Relaxed structures from a DFT study of cleavage through a sheet of P on Si sites in the (111) plane of CoSi2 (Fm-3m); fluorite-type structure, 2.05 P per nm² or 1 per 4 primitive cells of the plane, neutral cell, cut between atomic planes 1.53 Å apart, with Si outermost on both sides

They can include metastable forms, forms that only their symmetry keeps from distorting, and reference structures, such as a clean host or a free molecule. Many lattices were held, and may come from another functional. Learned potentials proposed many of the starting structures, and made any amorphous part.

A slab (16 Co, 1 P and 31 Si atoms), relaxed in r2SCAN with the first 16 atoms held:
48
Lattice="7.5133 0 0 3.7567 6.5068 0 0 0 23.2" pbc="T T F"
Co 3.757 2.168 10.084
Co 7.513 2.168 10.084
Co 5.635 5.422 10.084
Co 9.392 5.422 10.084
Si 0 -0.001 10.851
Si 3.757 -0.001 10.851
Si 1.878 3.253 10.851
Si 5.635 3.253 10.851
Si 3.757 2.168 12.385
Si 7.513 2.168 12.385
Si 5.635 5.422 12.385
Si 9.392 5.422 12.385
Co 0 -0.001 13.151
Co 3.757 -0.001 13.151
Co 1.878 3.253 13.151
Co 5.635 3.253 13.151
Si 0 -0.001 6.387
Si 3.757 0.001 6.383
Si 1.88 3.252 6.383
Si 5.634 3.252 6.383
Co 1.878 1.084 7.032
Co 5.635 1.084 7.032
Co 3.757 4.337 7.032
Co 7.513 4.337 7.028
Si 3.757 2.168 7.79
Si 7.513 2.17 7.787
Si 5.636 5.421 7.787
Si 9.391 5.421 7.787
Si 1.88 1.085 9.331
Si 5.633 1.085 9.331
Si 3.757 4.335 9.331
Si 7.513 4.337 9.326
Si 1.872 1.08 13.91
Si 5.641 1.08 13.91
Si 3.757 4.344 13.91
Si 7.513 4.337 13.914
Si 5.645 3.259 15.426
Si 9.382 3.259 15.426
Si 7.513 6.494 15.426
Si 0 -0.001 15.46
Co 1.914 1.104 16.211
Co 5.599 1.104 16.211
Co 3.757 4.296 16.211
Co 7.513 4.337 16.221
Si 7.513 2.156 16.842
Si 5.625 5.428 16.842
Si 9.402 5.428 16.842
P 3.757 2.168 16.859

A periodic cell of the crystal with a sheet of the guest (Co16Si31P), relaxed in r2SCAN with its height free:
{"group": "R3m", "cell": {"a": 7.513, "c": 36.676}, "sites": [["Co", "3a", 0, 0, 0.0417], ["Co", "3a", 0, 0, 0.2936], ["Co", "3a", 0, 0, 0.5416], ["Co", "3a", 0, 0, 0.7911], ["Co", "9b", 0.0068, 0.5034, 0.0411], ["Co", "9b", 0.1667, 0.3334, 0.6249], ["Co", "9b", 0.1667, 0.3334, 0.1251], ["Co", "9b", 0.1669, 0.3338, 0.8752], ["P", "3a", 0, 0, 0.3547], ["Si", "3a", 0, 0, 0.1047], ["Si", "3a", 0, 0, 0.2297], ["Si", "3a", 0, 0, 0.479], ["Si", "3a", 0, 0, 0.604], ["Si", "3a", 0, 0, 0.7283], ["Si", "3a", 0, 0, 0.8543], ["Si", "3a", 0, 0, 0.9789], ["Si", "9b", 0.0002, 0.5001, 0.8545], ["Si", "9b", 0.0005, 0.5002, 0.1042], ["Si", "9b", 0.0006, 0.5003, 0.4791], ["Si", "9b", 0.0038, 0.5019, 0.7295], ["Si", "9b", 0.1667, 0.3334, 0.5621], ["Si", "9b", 0.1668, 0.3335, 0.6876], ["Si", "9b", 0.1671, 0.3343, 0.9379], ["Si", "9b", 0.1688, 0.3376, 0.3117]]}
